Simulation summary

Compound & Symmetry & Functional & Result \\
\hline
trigonal Fe2LuO6Sc & P3, #143 & r2SCAN & theoretical density 6.18 g cm⁻³; ΔE vs. competing phases 13 meV/atom; E_coh 6.24 eV atom⁻¹ \\
orthorhombic PTaV & Pnma, #62 & r2SCAN & theoretical density 10.55 g cm⁻³; ΔE vs. competing phases -54 meV/atom; E_coh 6.25 eV atom⁻¹; DOS at the Fermi level 0.57 per eV per atom \\
Mg2CdZn2Te5 & I-4m2 & r2SCAN+rVV10 & theoretical density 4.91 g cm⁻³; ΔE vs. competing phases 15 meV/atom; E_coh 2.80 eV atom⁻¹ \\
VTcAl & P-3m1 & r2SCAN & theoretical density 6.98 g cm⁻³; ΔE vs. competing phases 153 meV/atom; E_coh 5.17 eV atom⁻¹; DOS at the Fermi level 0.96 per eV per atom \\